r2SCAN+rVV10 predicts that TiCu3NaTe4 [#215] has a ⟨q_Bader⟩(Na) of 0.82 e, a ⟨q_Bader⟩(Cu) of 0.21 e, a ⟨q_Bader⟩(Ti) of 1.46 e and a ⟨q_Bader⟩(Te) of -0.72 e. r2SCAN+rVV10 predicts that MgSrRaSb2 [#36] has a ⟨q_Bader⟩(Ra) of 1.36 e, a ⟨q_Bader⟩(Sr) of 1.37 e, a ⟨q_Bader⟩(Mg) of 1.50 e and a ⟨q_Bader⟩(Sb) of -2.11 e. DFT-r2SCAN predicts that FeRu2Si [#225] has a ⟨q_Bader⟩(Ru) of -0.61 e, a ⟨q_Bader⟩(Fe) of 0.70 e and a ⟨q_Bader⟩(Si) of 0.52 e. r2SCAN+rVV10 gives C4H4CaO6 (anhydrous calcium tartrate) [#15] a ⟨q_Bader⟩(Ca) of 1.68 e, a ⟨q_Bader⟩(H) of 0.36 e, a ⟨q_Bader⟩(C) of 1.14 e and a ⟨q_Bader⟩(O) of -1.28 e. r2SCAN+rVV10 predicts that Ba2CuSnS5 [Cmc21] has a ⟨q_Bader⟩(Ba) of 1.48 e, a ⟨q_Bader⟩(Cu) of 0.62 e, a ⟨q_Bader⟩(Sn) of 1.65 e and a ⟨q_Bader⟩(S) of -1.05 e. r2SCAN+rVV10 predicts that AuInSe2 [C2] has a ⟨q_Bader⟩(Au) of 0.01 e, a ⟨q_Bader⟩(In) of 1.11 e and a ⟨q_Bader⟩(Se) of -0.56 e. r2SCAN+rVV10 gives RbTlIn2Br4 [P2/m] a ⟨q_Bader⟩(Rb) of 0.83 e, a ⟨q_Bader⟩(Tl) of 0.66 e, a ⟨q_Bader⟩(In) of 0.72 e and a ⟨q_Bader⟩(Br) of -0.73 e. r2SCAN+rVV10 predicts that InCs3Br6 [#84] has a ⟨q_Bader⟩(Cs) of 0.85 e, a ⟨q_Bader⟩(In) of 1.54 e and a ⟨q_Bader⟩(Br) of -0.68 e. r2SCAN+rVV10 gives Pd2IrTe6 [P-31m] a ⟨q_Bader⟩(Pd) of -0.18 e, a ⟨q_Bader⟩(Ir) of -0.38 e and a ⟨q_Bader⟩(Te) of 0.12 e. DFT-r2SCAN gives Ni5Si3 [#193] a ⟨q_Bader⟩(Ni) of -0.24 e and a ⟨q_Bader⟩(Si) of 0.39 e. DFT-r2SCAN gives Cs2ThP2O8 [#141] a ⟨q_Bader⟩(Cs) of 0.90 e, a ⟨q_Bader⟩(Th) of 2.93 e, a ⟨q_Bader⟩(P) of 3.87 e and a ⟨q_Bader⟩(O) of -1.56 e. r2SCAN+rVV10 gives PbPF7 [#2] a ⟨q_Bader⟩(Pb) of 1.68 e, a ⟨q_Bader⟩(P) of 4.00 e and a ⟨q_Bader⟩(F) of -0.81 e. r2SCAN+rVV10 predicts that OsEr4Br4 [#15] has a ⟨q_Bader⟩(Er) of 1.55 e, a ⟨q_Bader⟩(Os) of -3.02 e and a ⟨q_Bader⟩(Br) of -0.79 e. DFT-r2SCAN predicts that Ag4Au3Sn [Immm] has a ⟨q_Bader⟩(Ag) of 0.10 e, a ⟨q_Bader⟩(Au) of -0.34 e and a ⟨q_Bader⟩(Sn) of 0.60 e. DFT-r2SCAN gives V3Bi2K3O12 [#15] a ⟨q_Bader⟩(K) of 0.88 e, a ⟨q_Bader⟩(Bi) of 2.07 e, a ⟨q_Bader⟩(V) of 2.25 e and a ⟨q_Bader⟩(O) of -1.12 e. r2SCAN+rVV10 predicts that MgN2H6I2 [#12] has a ⟨q_Bader⟩(Mg) of 1.71 e, a ⟨q_Bader⟩(N) of -1.28 e, a ⟨q_Bader⟩(H) of 0.41 e and a ⟨q_Bader⟩(I) of -0.81 e.